Calculated properties

Q: What does HSE give for Ga5AlN3As3 [P3m1] ((0001) in-plane biaxial strain of +2.4%)?
A: The calculated VBM–CBM gap is 0.0 eV.

Q: What does M08-SO give for HgCdSTe [R3m]?
A: The calculated VBM–CBM gap is 1.6 eV.

Q: What does LDA give for BaTeF6 [C2]?
A: The calculated VBM–CBM gap is 4.5 eV.

Q: What does GGA-PBEsol give for WRu3 [Imm2] (-4.5% uniaxial deformation along [001], cell otherwise fixed)?
A: The calculated VBM–CBM gap is 0.0 eV.

Task: estimate the HSE result for Sn2Pb3Si3 [Amm2] ((001) in-plane biaxial strain of +1.5%).
Answer: calculated VBM–CBM gap 0.0 eV

Q: What does B3PW91 give for InAl3SbAs3 [Pmm2]?
A: The calculated VBM–CBM gap is 1.9 eV.

Q: What does TASK give for PdAgBr6 [C2/m] ((001) in-plane biaxial strain of +0.5%)?
A: The calculated VBM–CBM gap is 0.0 eV.

Q: What does rVV10 give for VReTe4 [Cm] (at 4 GPa)?
A: The calculated VBM–CBM gap is 0.0 eV.